We ran hybrid DFT (HSE06) on cubic Al (Pm-3n, cubic) (remark: doubtful: the k-mesh, or the interpolation on it, may be too coarse) and found that its density of states within about 0.2 eV of the Fermi level is 0.297 states/eV per atom.
We ran r2SCAN+D4 on orthorhombic MgSiN2 (Pna21) (+2.25% biaxial strain in the (100) plane) and found that its lowest optical phonon at the zone centre (negative if imaginary) is 218.2 cm⁻¹, its mean electronic relative permittivity is 4.121 and its long-wavelength refractive index (mean over directions) is 2.030.
When tetragonal Ti$_{3}$Fe$_{2}$Zn (P4/mmm, tetragonal) is calculated with HSEsol, the density of states within about 0.2 eV of the Fermi level is 0.169 states/eV per atom, the shear modulus (Hill average) is 118.3 GPa, the Young's modulus (Hill average) is 293.5 GPa, the elastic constant C11 is 370.6 GPa, the elastic constant C12 is 88.12 GPa and the elastic constant C13 is 126.9 GPa.
When cubic AgSnBi (F-43m, cubic) is calculated with DFT (r2SCAN), the formation energy is 0.1 eV per atom.
We ran LC-ωPBE on monoclinic Sn$_{3}$GeSe$_{4}$ (Cm, monoclinic) and found that its calculated smallest direct gap is 5.307 eV.
We ran DFT-PBEsol on orthorhombic TaW$_{2}$Mo (Immm, orthorhombic) (at 4 GPa) and found that its calculated band gap is 0.0 eV.
We ran WC on B2 CoGa (Pm-3m, cubic) ((111) biaxial strain, ε = +3%) and found that its calculated band gap is 0.0 eV.
We ran DFT (r2SCAN) on monoclinic Ga$_{2}$AsSb (Cm, monoclinic) (uniaxially strained by +1.5% along [100]) (remark: without LO-TO splitting) and found that its highest zone-center phonon is 250 cm⁻¹.
We ran DFT (r2SCAN) on hexagonal Sc$_{3}$PtGa$_{2}$Al$_{3}$ (P-62m, hexagonal) and found that its volume is 18 Å³ per atom.
Experiment gives FeS2 (phase not stated) at ambient pressure a Debye temperature of 645 K (calorimetric, low-temperature limit). We ran DFT (r2SCAN) on marcasite FeS2 (Pnnm) (at 4 GPa) and found that its elastic Debye temperature is 741.8 K.
When tetragonal AgCuHgSnS$_{4}$ (I-4, tetragonal) ((100) biaxial strain, ε = +1%) is calculated with vdW-DF2, the volume is 26 Å³ per atom.
When hexagonal Cd$_{2}$MnS$_{3}$ (P6$_{3}$mc, hexagonal) ((11-20) biaxial strain, ε = +2%) is calculated with hybrid DFT (HSE06) (remark: not the ground state), the calculated band gap is 1.8 eV.
When rhombohedral LaYPS (R3m, rhombohedral) is calculated with DFT (r2SCAN), the phonon-limited resistivity at 300 K is 17 μΩ cm.
We ran r2SCAN+D3(BJ) on Ca4Si2SeS7 (Pm) and found that its hole mass (harmonic mean over directions) is 1.045 m_e.
We ran rVV10 on tetragonal Mg$_{3}$CdAt$_{8}$ (I-42m, tetragonal) and found that its bulk modulus is 16 GPa.
We ran DFT (r2SCAN) on rhombohedral MgHfF$_{6}$ (R-3, rhombohedral) and found that its electron effective mass is 0.62 electron masses.
When monoclinic Rb$_{2}$Na$_{4}$Ag$_{2}$S$_{3}$O (Pm, monoclinic) is calculated with DFT-PBEsol (remark: doubtful: it relaxed to a cell whose proportions differ from the given one's by over 8%), the electron effective mass is 0.53 electron masses.
We ran MACE-MPA-0 (machine-learned potential) on trigonal TaMoInC (P-3m1, trigonal) and found that its volume is 15 Å³ per atom.
We ran GAM on rhombohedral BeMg$_{3}$TeS$_{3}$ (R3m, rhombohedral) and found that its elastic constant C13 is 32.02 GPa, its elastic constant C33 is 99.49 GPa, its elastic constant C44 is 22.28 GPa, its Poisson's ratio (Hill average) is 0.294, its longitudinal speed of sound in a polycrystal is 5.632 km/s and its transverse speed of sound in a polycrystal is 3.044 km/s.
When TaAgPtZn (I-4m2) is calculated with DFT (r2SCAN) (remark: without LO-TO splitting), the highest zone-center phonon is 170 cm⁻¹.
When trigonal SnC (P3m1, trigonal) ((0001) biaxial strain, ε = +1.6%) is calculated with DFT (r2SCAN) (remark: without LO-TO splitting), the highest zone-center phonon is 652 cm⁻¹.
When orthorhombic Na$_{3}$AsS$_{4}$ (Pmn2$_{1}$, orthorhombic) is calculated with DFT-PBEsol, the static dielectric constant is 6.
When In5N4As (I-4m2) is calculated with DFT (r2SCAN), the lowest optical phonon at the zone centre (negative if imaginary) is 45.98 cm⁻¹.
When TiMoPtAl3 (Amm2) is calculated with hybrid DFT (HSE06), the formation energy is -0.7 eV per atom.